Computed values

Formula, Symmetry, System, Functional, Remark, Result
Bi-atom interstitial in amorphous SiCN:H film material with hydrogen concentration of 39 at.%, -, "charge: 0, configurational average over supercells", r2SCAN, the glass is a bond-switching model, QTAIM charge of Bi at the start of migration 0.35 e; total magnetic moment in the initial state of migration 1 Bohr magnetons; distance between Bi and the closest neighboring atom in the initial configuration for migration 2.29 angstrom; network deformation energy of the glass in the initial configuration of the diffusion hop 2.59 eV
Bi atom dissolved interstitially in amorphous Ta36Si14N50, -, "largest interstitial voids as initial sites, relaxed, arithmetic mean over sites", r2SCAN, a learned potential made the glass, Bader charge of Bi at rest 0.24 e; volume assigned to bismuth at rest by Bader partitioning of the charge density 23.3 Å^3; μ(Bi) at the equilibrium site 0.0 Bohr magnetons; equilibrium distance between Bi and the closest atom 2.45 angstrom
one Bi atom on free-standing monolayer GaSe with one Se vacancy in the upper face, -, where it lands from below, r2SCAN+rVV10, -, electrons lost by Bi according to Bader charge analysis 0.06 e; Hirshfeld spin moment of Bi 2.68 Bohr magnetons; net magnetic moment (spin) 3 Bohr magnetons; minimum Bi–Se distance 3.76 angstrom
additional Bi atom in F-doped silica glass (SiOF) with 7% F, -, "charge state 0, averaged over the lowest-energy site in each cell", r2SCAN, the glass is a bond-switching model, electrons lost by Bi according to Bader charge analysis 0.14 e; net magnetic moment (spin) 3 Bohr magnetons
single Bi atom on freestanding 1H-phase WS2 monolayer with both S atoms removed from each of two neighbouring columns, -, relaxed adsorption geometry, r2SCAN+rVV10, -, electrons lost by Bi according to Bader charge analysis 0.28 e; Hirshfeld spin moment of Bi 0.30 Bohr magnetons; net magnetic moment (spin) 1 Bohr magnetons; minimum Bi–W distance 2.82 angstrom
interstitial Bi atom in OSG (SiCOH) with two methyl groups per three Si atoms, -, "charge state -1, averaged over the lowest-energy site in each cell", r2SCAN, the glass is a bond-switching model, electrons lost by Bi according to Bader charge analysis -0.15 e; net magnetic moment (spin) 0 Bohr magnetons
lone bismuth atom on a free-standing one-layer 1H-MoS2 membrane with a top-side S vacancy dimer, -, adsorption site on approach from below, r2SCAN+rVV10, -, electrons lost by Bi according to Bader charge analysis 0.51 e; Hirshfeld spin moment of Bi 1.72 Bohr magnetons; net magnetic moment (spin) 1 Bohr magnetons; minimum Bi–S distance 2.57 angstrom
cubic molybdenum, "Im-3m, No. 229", substitutional Bi on the Mo site at the maximum of the generalized stacking fault energy (GSFE) curve for 1/2[11-1] slip on the (112) plane, r2SCAN, -, Bader charge of Bi at the site nearest the fault plane -0.37 e; nearest-neighbour distance of Bi at the site closest to the fault plane 2.79 angstrom; bismuth Bader net charge away from the fault (bulk-like site) -0.39 e; shortest bond length of Bi in the bulk-like region away from the fault 2.821 angstrom; relaxation volume Ω_rel in the bulk-like region distant from the fault 6.9 Å^3
"Bi adatom on free-standing 1H-MoSe2 monolayer with a MoSe_3 vacancy cut from the upper face, one Mo removed with three of its Se neighbours", -, "adatom arriving from the upper side, at its relaxed position", r2SCAN+rVV10, -, electrons lost by Bi according to Bader charge analysis 0.36 e; Hirshfeld spin moment of Bi 0.05 Bohr magnetons; net magnetic moment (spin) 1 Bohr magnetons; minimum Bi–Mo distance 2.82 angstrom
cubic indium(III) phosphide, "F-43m, No. 216", "Bi_P at the (111) CTB, ortho-twin, in the 0 charge state", r2SCAN (VASP), -, Bader charge of Bi at the site nearest the fault plane -0.5 e; distance from Bi on the site closest to the fault plane to its nearest In neighbor 2.807 angstrom; off-center displacement of Bi at the site closest to the fault plane 0.01 angstrom; bismuth Bader net charge away from the fault (bulk-like site) -0.5 e; d_min(Bi–In) far from the fault 2.807 angstrom; off-center displacement of Bi far from the fault 0.01 angstrom
extra Bi atom in organosilicate glass (SiCOH) with one methyl group to each Si, -, "charge state -1, averaged over the lowest-energy site in each cell", r2SCAN, the glass is a bond-switching model, electrons lost by Bi according to Bader charge analysis -0.14 e; net magnetic moment (spin) 0 Bohr magnetons
single Bi atom on freestanding graphene containing a 21.8° tilt grain boundary composed of 5-7 rings, -, relaxed adsorption geometry, r2SCAN+rVV10, -, electrons lost by Bi according to Bader charge analysis 0.03 e; Hirshfeld spin moment of Bi 2.84 Bohr magnetons; net magnetic moment (spin) 3 Bohr magnetons; minimum Bi–C distance 3.74 angstrom
interstitial Bi in OSG (SiCOH) (a quarter of bridging linkages CH2), -, "charge state 0, averaged over the lowest-energy site in each cell", r2SCAN, the glass is a bond-switching model, electrons lost by Bi according to Bader charge analysis 0.31 e; net magnetic moment (spin) 2.3 Bohr magnetons
cubic germanium, "Fd-3m, No. 227", "Bi_Ge at the (111) CTB, q = 0, impurity together with the carrier it contributes, as at high dopant concentration", r2SCAN (VASP), -, Bader charge of Bi at the site nearest the fault plane 0.0 e; distance from Bi on the site closest to the fault plane to its nearest Ge neighbor 2.701 angstrom; off-center displacement of Bi at the site closest to the fault plane 0.01 angstrom; bismuth Bader net charge away from the fault (bulk-like site) 0.1 e; d_min(Bi–Ge) far from the fault 2.698 angstrom; off-center displacement of Bi far from the fault 0.00 angstrom
Bi-for-W substitution in amorphous WN, -, arithmetic mean over sites, r2SCAN, a learned potential made the glass, "electrons lost by Bi according to Bader charge analysis 0.99 e; Bader volume of Bi 18.1 Å^3; m_Bi 0.0 Bohr magnetons; d_min(Bi–X), X = any neighbouring atom 2.24 angstrom"
Bi single atom + V_Se(top) in free-standing 1T-HfSe2 monolayer, -, "adatom arriving from the upper side, at its relaxed position", r2SCAN+rVV10, -, electrons lost by Bi according to Bader charge analysis -0.51 e; Hirshfeld spin moment of Bi 0.43 Bohr magnetons; net magnetic moment (spin) 1 Bohr magnetons; minimum Bi–Hf distance 2.97 angstrom